First-principles data

Formula; Space group; Case; Method; Remark; Substitution energy E_sub [eV]
Ag3NO3Se; R3c, rhombohedral; Ge-on-Se substitution (GeSe), 1 out of 4; DFT-HSE06; doubtful: it includes the strain energy of another functional's geometry; -0.39
SrRhAl4Si2; P4/mmm; Tl substituting for Al, 1 in 16; mBEEF; doubtful: it includes the strain energy of another functional's geometry; 1.64
CaMnFeSi2; I-4m2, tetragonal; Al-on-Fe substitution (AlFe), 1 out of 5; DFT-PBEsol; -; 0.32
La2InGa; P4/mmm; Cu substituting for Ga, 1 in 8; MACE-MPA-0 (machine-learned potential); -; 0.92
Pb2CdSeTe2; P-3m1, trigonal; Sb-on-Te substitution (SbTe), 1 out of 8; DFT-PBEsol; -; 1.28
B20 PdAl; -; Ag-on-Pd substitution (AgPd), 1 out of 16; MACE-MPA-0 (machine-learned potential); -; 1.62
Ag5Cu3; Pmm2, orthorhombic; In-on-Ag substitution (InAg) (next to 7 Ag and 6 Cu), 1 out of 20; DFT-r2SCAN; -; -0.25
tetragonal PbTiO3; P4mm; Sb substituting for Pb, 1 in 8; DFT-PBEsol; -; 1.09
Hf2Fe3Pt; P63/mmc, hexagonal; Ni-on-Fe substitution (NiFe), 1 out of 18; DFT-PBEsol; doubtful; -0.01
ZrTiTe4; P2/m, monoclinic; Fe-on-Ti substitution (FeTi), 1 out of 4; DFT-r2SCAN; doubtful: it includes the strain energy of another functional's geometry; 2.81
Sr2Rh4BiSb3; C222; As substituting for Sb (5-fold site), 1 in 9; SG4; doubtful: it includes the strain energy of another functional's geometry; -0.03
MgTiPt6; P4/mmm, tetragonal; W-on-Ti substitution (WTi), 1 out of 4; WC; doubtful: it includes the strain energy of another functional's geometry; 2.27